- Ta4Ga2C (space group Pbam): r2SCAN meta-GGA volume 16 Å³/atom